First-principles data

crystal  symmetry  case  method  remark  result
monoclinic hafnia  P2$_1$/c  Ba atom occupying a Hf lattice site, net spin 1 μB at charge -1 and 0 μB at charge -2  HISS  one charge is never the lowest (negative U); the host also self-traps holes; such barriers missed their lab check, and real ones can be far lower  non-radiative hole-capture barrier by Marcus theory, starting from charge state -2 0.03 eV
sapphire (aluminum oxide)  -  Se atom occupying an O lattice site, net spin 0 μB at charge +2 and 1 μB at charge +1  DD-r2SCAN  one charge is never the lowest (negative U); a lower electronic state was found; one vibration describes it poorly; other motions may carry the capture; such barriers missed their lab check, and real ones can be far lower  non-radiative hole-capture barrier by Marcus theory, starting from charge state +1 0.04 eV
silicon-I  -  N-vacancy complex (V$_{Si}$–N$_{Si}$), net spin 1 μB at charge 0 and 0 μB at charge -1  DD-r2SCAN  the spin is unsure; a lower electronic state was found; other motions may carry the capture; the carrier moves to other atoms on the way, and a lower barrier may exist; such barriers missed their lab check, and real ones can be far lower  non-radiative hole-capture barrier by Marcus theory, starting from charge state -1 0.26 eV
4H-silicon carbide  -  Si monovacancy, on the quasi-cubic site of Si, net spin 2 μB at charge -2 and 1 μB at charge -3  HISS  such barriers missed their lab check, and real ones can be far lower  electron capture barrier from Marcus theory (initial charge state -2) 0.02 eV
beta-silicon nitride  -  Sb atom occupying a N lattice site, on the N site with 3 Si neighbours at a mean 1.74 Å, net spin 0 μB at charge 0 and 1 μB at charge -1  DFT-r2SCAN  it has rearranged away from the named sites; one charge is never the lowest (negative U); the carrier changes its orbital on the way; such barriers missed their lab check, and real ones can be far lower  electron capture barrier from Marcus theory (initial charge state 0) 0.07 eV; non-radiative hole-capture barrier by Marcus theory, starting from charge state -1 1.55 eV
α-quartz silicon dioxide  -  Pt interstitial defect, net spin 0 μB at charge 0 and 1 μB at charge -1  DFT-HSE06  one charge is never the lowest (negative U); one vibration describes it poorly; from an extrapolated curve; such barriers missed their lab check, and real ones can be far lower  electron capture barrier from Marcus theory (initial charge state 0) 0.06 eV; non-radiative hole-capture barrier by Marcus theory, starting from charge state -1 2.26 eV
α-germanium  -  Ir substitutional, net spin 1 μB at charge 0 and 0 μB at charge -1  DD-r2SCAN  the spin is unsure; the carrier changes its orbital on the way; such barriers missed their lab check, and real ones can be far lower  electron capture barrier from Marcus theory (initial charge state 0) 0.00 eV; non-radiative hole-capture barrier by Marcus theory, starting from charge state -1 0.22 eV
wurtzite gallium(III) nitride  P6$_3$mc  vacancy–In complex (V$_{N}$–In$_{Ga}$), net spin 0 μB at charge +3 and 1 μB at charge +2  HISS  such barriers missed their lab check, and real ones can be far lower  electron capture barrier from Marcus theory (initial charge state +3) 1.93 eV; classical hole-capture energy barrier from the crossing of the configuration-coordinate curves, initial charge +2 0.05 eV; non-radiative hole-capture barrier by Marcus theory, starting from charge state +2 0.06 eV